Crystal; Symmetry; System; Functional; Remark; Result
Ag interstitial in a-Ni55W45; -; relaxed from the largest voids, mean over sites; DFT (r2SCAN); "not checked against measurements; a learned potential made the glass"; E_sol (ref. bulk Ag) 1.58 eV
WO(C6H6) adsorbed on the W (110) facet; -; -; optB88-vdW//rev-vdW-DF2; "the same calculation in rev-vdW-DF2 missed its lab check; an adsorbate's ring lies on the surface, and has nearly left its metal"; formation energy taking W(s), CH4(g), H2O(g) and H2(g) as the reference states 3.31 eV
InAlP2; P-4m2; nitrogen-on-phosphorus substitution; DD-RSH-CAM; -; "shortest N–Al bond length, q = -1 1.93 Å; displacement of N from the lattice site in charge state -1 0.15 Å"
α-alumina; -; yttrium-on-aluminum substitution next to a nitrogen-on-oxygen substitution, charge 0, spin 1/2, about C1 symmetry, nucleus: O with 4 Al at 1.86 to 1.97 Å, 2.62 Å from the atom with the most spin; hybrid DFT (HSE06); -; "¹⁷O hyperfine coupling (A_xx + A_yy + A_zz)/3 -9.32 MHz; ¹⁷O anisotropic hfi parameter (A∥ − a)/2 -5.81 MHz; ¹⁷O quadrupole coupling constant 2.40 MHz; quadrupole asymmetry parameter 0.51; spin-up minus spin-down electron count in the atom's Voronoi cell 0.031 electrons; atomic s spin population ρ_s (PAW sphere) 0.001 electrons"
Ge–O bond scission in Ge(OH)3-OGe(OH)3, a molecular model of GeO2, via acidic hydrolysis with H3O⁺ in water; -; no further explicit waters, etchant at 1 mol/L, associative path; B3LYP-D4/C-PCM; "this method missed its lab check; with so few waters the barrier may be far off"; free energy rise between the two structures that determine the ωB97M-V barrier (25 °C) 68.2 kJ mol⁻¹
amorphous In-Zn oxide (In:Zn = 1:5); -; "O atom (bonded to 4 Zn; 3.02 Å from the defect) at an O vacancy (charge +2; the missing O was bonded to 2 In and 2 Zn; nearest metals Zn at 2.3 Å, Zn at 2.4 Å, In at 2.4 Å, In at 2.7 Å and Zn at 2.9 Å)"; HSE06 on r2SCAN geometries; "such values missed their lab check; a learned potential made the glass"; ¹⁷O quadrupolar coupling constant C_Q 5.57 MHz
zero-bias junction of FE Hf0.5Zr0.5O2(001) (Pca2_1) with O-terminated RuO2(100) on both sides; -; 8 cation planes thick, ordered alloy, rutile RuO2 strained to fit the film, abrupt single-domain model, polarization counted from cubic fluorite, with 1/2 O removed and 1/2 N added for each outermost cation at its top interface, polarized away from the top interface; HSE06 band edges on the r2SCAN+rVV10 line-up; "this method missed its lab check; an electrode reconstructed; sensitive to spin"; "n-type Schottky barrier with polarisation pointing away from the interface 3.36 eV; electron barrier height for polarization directed toward the interface 2.37 eV; hole barrier height for polarization directed away from the interface 2.38 eV; hole barrier Φ_h at the interface with positive bound polarization charge 3.37 eV"
second transition state in the aqueous oxidation of the In-Sb bond of InCl2(H2O)-SbH2 (a cluster model of InSb) by Br2; -; "3 further explicit waters, etchant at 1 mol/L, multistep oxidation; at this point: In-Sb breaks"; ωB97M-V/SMD//B3LYP-D4; the vibrations don't confirm a saddle; "Wiberg bond index (WBI) for the In-Sb bond to the departing group 0.30; central In atomic charge (IAO) 1.27 e; q_IAO(leaving Sb) 0.70 e"
rhombohedral lanthanum aluminate; -; potassium interstitial migration, path: the lowest for long-range travel, charge +1; hybrid DFT (HSE06); not checked against measurements; barrier height for migration 1.43 eV
RuTi; Pm-3m; vacancy-assisted rhenium migration, on Ru's site, paired with a vacancy of Ru; DFT (r2SCAN); this method missed its lab check; extrinsic diffusion activation energy (fixed vacancy concentration) 4.82 eV
Si in place of one Ti atom 2.2 Å below the TiN(100) surface; -; -; BEEF-vdW on rescaled rev-vdW-DF2 geometries; "the same calculation in rev-vdW-DF2 missed its lab check on pure metals; run without spin, though it may be magnetic"; substitution energy E_sub (Si on the Ti site, elemental solid reference states) 3.89 eV
4H-SiC (P63mc) with Ti on 6.25% of the C sites (3.0×10²¹ cm⁻³); -; periodic array of neutral dopants, site beside 4 Si (quasi-cubic), at the undoped r2SCAN lattice, site symmetry m, no spin-orbit coupling; LAK on r2SCAN geometries; "not checked against measurements; the structure may be peculiar to so small a cell"; "mean position above E_v of the Ti d level in the conduction band 4.26 eV; energy above the valence band edge of the bottom of the conduction-band Ti d level 3.01 eV; maximum energy of the Ti d band within the conduction band (VBM = 0) 7.46 eV; proportion of states occupied in the conduction-band Ti d level 0.0 %; projection of the conduction-band Ti d level onto the Ti atom 42 %"